DFT results

Ga₇Te₁₀ in R32, substitutional sodium on the gallium site (site 1 of 3), 1/14 substitution; PET-OMat-S (machine-learned potential); substitution energy 0.16 eV